Computed values

1. ordered Hf0.5Zr0.5O2 [P21, monoclinic], P_{i} defect, ordered alloy: DFT-HSE06 (remark: a lower state may be missing; an unsure finite-size correction; the host's gap may be too narrow; this method missed its lab check) (+5/+3) thermodynamic transition level above the valence band edge 2.69 eV, (+5/+3) thermodynamic transition level below the conduction band edge 3.06 eV
2. monoclinic hafnium oxide [P21/c, monoclinic], S_{O} defect, substitutional on Wyckoff letter e (multiplicity 4), CN(Hf) = 3, CN(O) = 1, overall mean neighbour distance 2.19 Å: G₀W₀@r2SCAN + r2SCAN relaxation energies (remark: the host's gap may be too narrow; the carriers probably lie mostly on the host's atoms; not converged with the cell's size; not checked against measurements) (+2/0) thermodynamic transition level above the valence band edge 2.09 eV
3. tetragonal lead titanate [P4mm, tetragonal], Mg_{i} defect: DD-RSH-CAM (remark: a lower state may be missing; this method missed its lab check) (+2/+1) thermodynamic transition level above the valence band edge 2.69 eV, (+2/+1) thermodynamic transition level below the conduction band edge 1.19 eV
4. single W interstitial in the interior of a freestanding, 4% biaxially tensile-strained 2H-WS2 monolayer: dielectric-dependent range-separated hybrid r2SCAN (remark: such values missed their lab check) (+1/0) thermodynamic transition level above the valence band edge 0.33 eV, (+1/0) thermodynamic transition level below the conduction band edge 1.58 eV, (+1/0) charge transition level relative to the vacuum level -5.84 eV
5. wurtzite GaN [P63mc], Si on Ga's site: DD-RSH-CAM + a hydrogenic model with r2SCAN's band mass (remark: this method missed its lab check) (+1/0) thermodynamic transition level above the valence band edge 3.61 eV, (+1/0) thermodynamic transition level below the conduction band edge 0.03 eV; vs expt.: GaN (P63mc): defect level below the conduction band = 30 meV, or 0.03 eV (for Si, donor, Hall effect and photoluminescence), defect level below the conduction band = 0.37 eV (for Si, deep Si-associated trap, not the shallow donor)
6. Si on Mo's site in free-standing monolayer 2H-MoTe2: r2SCAN+rVV10 (remark: such values missed their lab check) (+2/+1) thermodynamic transition level above the valence band edge -0.56 eV, (+2/+1) thermodynamic transition level below the conduction band edge 1.73 eV, (+2/+1) charge transition level relative to the vacuum level -5.63 eV, (+1/0) thermodynamic transition level above the valence band edge 0.02 eV, (+1/0) thermodynamic transition level below the conduction band edge 1.16 eV, (+1/0) charge transition level relative to the vacuum level -5.06 eV
7. Ir interstitial in a-HfO2, ground-state site in each structural model, averaged over models: r2SCAN+rVV10 on r2SCAN geometries (remark: not checked against measurements; a learned potential made the glass) (+3/+1) thermodynamic transition level above the valence band edge 1.62 eV, (+1/-1) thermodynamic transition level above the valence band edge 2.81 eV
8. adatom of S on free-standing puckered monolayer SnS: rev-vdW-DF2 (remark: such values missed their lab check) (0/-2) thermodynamic transition level above the valence band edge 1.17 eV, (0/-2) thermodynamic transition level below the conduction band edge 0.33 eV, (0/-2) charge transition level relative to the vacuum level -3.62 eV
9. α-quartz germanium dioxide, C_{i} defect: r2SCAN with HSE06 band edges (remark: a lower state may be missing; the host's gap may be too narrow) (+2/0) thermodynamic transition level above the valence band edge 2.73 eV, (+2/0) thermodynamic transition level below the conduction band edge 2.75 eV
10. Nb on Mo's site beside a vacancy of S in free-standing monolayer 2H-MoS2: rev-vdW-DF2 (remark: such values missed their lab check) (0/-1) thermodynamic transition level above the valence band edge 0.57 eV, (0/-1) thermodynamic transition level below the conduction band edge 1.16 eV, (0/-1) charge transition level relative to the vacuum level -5.59 eV
11. 3C-silicon carbide [F-43m, cubic], Cd_{C} defect: DFT-HSE06 (+4/+3) thermodynamic transition level above the valence band edge 0.61 eV, (+4/+3) thermodynamic transition level below the conduction band edge 1.62 eV
12. gallium arsenide, B_{i} defect: r2SCAN with HSE06 band edges (remark: a lower state may be missing; spin-orbit coupling matters here, and is left out; a charge may not be stable) (+1/0) thermodynamic transition level above the valence band edge 0.94 eV, (+1/0) thermodynamic transition level below the conduction band edge 0.41 eV, (0/-1) thermodynamic transition level above the valence band edge 1.00 eV, (0/-1) thermodynamic transition level below the conduction band edge 0.36 eV